Q: What does BEEF-vdW give for a (100)-oriented CaY2O2 surface (I4/mmm) (9.7 Å film) (remark: doubtful)?
A: The DOS within ~0.2 eV of EF is 0.644 states/eV per atom.